First-principles data

In6AlN7 [I-4m2, #119] by PET-OMAD-S (machine-learned potential) -> average volume per atom 15 Å^3/atom
In2BAlSbAs3 [Cm, #8] by MACE-MPA-0 (machine-learned potential) -> ΔHf 0.1 eV per atom
Y2PN [P4/mmm, #123] by MACE-MPA-0 (machine-learned potential) -> ΔHf -1.3 eV per atom
MoAsI [P-6m2, #187], at 1.5 GPa by LDA -> average volume per atom 20 Å^3/atom
Tl2LiInCl6 [P-3m1, #164], +2% uniaxial strain along [0001] by PET-OMat-S (machine-learned potential) -> strain energy per atom 1.012 meV atom⁻¹, uniaxial stress (tension positive) 0.562 GPa
B1 lanthanum monoarsenide by GGA-PBEsol (remark: without LO-TO splitting) -> highest optical phonon frequency at Γ 130 1/cm
SnVSeTe3 [P3m1, #156] by rev-vdW-DF2 -> ΔHf -0.1 eV per atom
Fe4CoMnNi2 [P4/mmm, #123] by MACE-MPA-0 (machine-learned potential) (remark: without LO-TO splitting) -> highest optical phonon frequency at Γ 254 1/cm
antifluorite disodium sulfide by GGA-PBEsol (remark: doubtful: it includes the strain energy of another functional's geometry) -> ΔHf -1.1 eV per atom [expt.: formation enthalpy -373.2 kJ/mol (298 K)]
Sr2Ni2Zn5F18 [P-1, #2] by PBE+U -> unit cell dimension a 6.876 Å, length of lattice vector b 7.362 Å, c lattice constant 7.613 Å
ε-iron monosilicide [P2_13, #198] by TPSS -> theoretical Eg 0.2 eV [expt.: band gap 0.05 eV (B20 (ε))]
ordered WS0.75Se1.25 [P3m1, #156], -2% biaxial strain in the (0001) plane by LDA -> conduction-band effective mass 0.48 m_e